fluorinated m-HfO2(-111) slab with F coverage of 18.3 nm⁻², one impact of a neutral 35 eV Ar atom, along the surface normal, aimed 0.1 Å off the outermost atom (F), line of flight 0.08 Å from F located 1.8 Å above the top and 0.69 Å from Hf at the top, substrate at 0 K, depths positive below the host's highest atom, negative above by r2SCAN molecular dynamics (remark: the total energy wasn't well conserved; one trajectory, not a mean) -> potential energy change at 82.7 fs 17.42 eV, potential energy change at 124 fs 19.29 eV, potential energy change at 166 fs 18.69 eV, potential energy change at 208 fs 17.31 eV, potential energy change at 502 fs 12.98 eV
Si(111), with one H on each top Si atom, then modified (added H: 5.2 per nm²), recoil ejection of H from the surface, kick along the outward normal to the H atom, which has 1 H-Si bond to the surface and is outermost, 1.15 nm² cell at 0 K, one trajectory after a recoil of 4.29 eV by r2SCAN molecular dynamics -> potential energy change at 1.92 fs 0.54 eV, potential energy change at 4.08 fs 1.70 eV, potential energy change at 6.82 fs 2.79 eV, potential energy change at 11.21 fs 3.40 eV, potential energy change at 20.06 fs 3.83 eV
bare TiN(100) slab, one impact of a neutral 25 eV Cl atom, normal incidence, aimed 0.1 Å from the highest Ti atom, along a line passing 0.10 Å from Ti 0.2 Å below the top and 0.10 Å from N 2.2 Å below the top, slab at 0 K, depths measured down from the host's highest atom, negative above it by r2SCAN molecular dynamics (remark: one trajectory, not a mean) -> potential energy change at 44.7 fs 11.59 eV, potential energy change at 86 fs 8.73 eV, potential energy change at 209.4 fs 10.60 eV
clean (110)-oriented molybdenum surface, one impact of a neutral 50 eV Ar atom, impact at 55° to the surface normal on a slab at 0 K, incoming line at perpendicular distances of 1.28 and 1.59 Å from two uppermost Mo atoms, depth positive below the highest host atom and negative above by r2SCAN molecular dynamics (remark: one trajectory, not a mean) -> potential energy change at 104.7 fs 5.79 eV, potential energy change at 146.3 fs 4.47 eV
β-Si3N4(0001) with 6.0 Si-H and 6.0 NH per nm², one impact of a neutral 50 eV Ar atom, incident along the normal, on a line that passes 0.10 Å from H 0.6 Å above the top and 0.53 Å from N 0.2 Å below the top, slab at 0 K, depths below the host's highest atom, negative above it by r2SCAN molecular dynamics (remark: one trajectory, not a mean) -> potential energy change at 0.8 fs -0.03 eV, potential energy change at 5 fs 0.04 eV, potential energy change at 9.2 fs 1.01 eV, potential energy change at 13.4 fs 6.17 eV, potential energy change at 16.6 fs 11.40 eV, potential energy change at 18.1 fs 14.40 eV
bare α-Al2O3(0001), one impact of a neutral 25 eV Ar atom, incident along the normal, aimed at a point 0.1 Å from the highest Al atom, on a line that passes 0.10 Å from Al at the top and 1.61 Å from O 0.1 Å below the top, slab at 0 K, depths below the host's highest atom, negative above it by r2SCAN molecular dynamics (remark: one trajectory, not a mean) -> potential energy change at 87.6 fs 9.46 eV, potential energy change at 108.6 fs 9.66 eV, potential energy change at 129.6 fs 8.41 eV, potential energy change at 150.6 fs 6.33 eV, potential energy change at 171.6 fs 7.34 eV, potential energy change at 213.6 fs 6.24 eV
monolayer MoS2 with F substituting for S at 1.4 per nm², recoil ejection of Mo from the surface, outward normal kick of 17.59 eV, Mo site with 5 Mo-S and 1 Mo-F bonds to the surface, 1.58 Å down from the uppermost atom, 1.40 nm² surface cell at 0 K, one trajectory by r2SCAN molecular dynamics -> potential energy change at 95.71 fs 10.49 eV, potential energy change at 115.32 fs 12.62 eV, potential energy change at 144.74 fs 13.42 eV, potential energy change at 180.7 fs 14.09 eV, potential energy change at 226.47 fs 12.19 eV
initially bare W(110), then modified (added O: 4.7 per nm²), recoil ejection of WO2 from the surface, kick along the outward normal to the group WO2 as a whole with ligands that it shared with its neighbours, which has 10 W-W and 4 O-W bonds to the surface and whose W lies 1.15 Å below the highest atom, 0.85 nm² cell at 0 K, one trajectory after a recoil of 14.04 eV by r2SCAN molecular dynamics -> potential energy change at 15.47 fs 2.30 eV, potential energy change at 34.3 fs 3.95 eV, potential energy change at 54.7 fs 5.36 eV, potential energy change at 75.7 fs 7.08 eV, potential energy change at 99.7 fs 9.36 eV, potential energy change at 137.82 fs 11.30 eV
initially clean Al(100) surface with F at a coverage of 3.1 × 10¹⁴ cm⁻², recoil ejection of AlF from the surface, 5.907 eV outward recoil normal to the surface applied to all of AlF including shared ligands, one trajectory, 7 Al-Al and 1 F-Al bonds to the surface, Al 3.82 Å below the highest atom, A = 1.27 nm², T = 0 K by r2SCAN molecular dynamics -> potential energy change at 155.12 fs 3.78 eV, potential energy change at 194.35 fs 3.94 eV, potential energy change at 249.92 fs 3.92 eV, potential energy change at 312 fs 3.86 eV, potential energy change at 347.32 fs 4.83 eV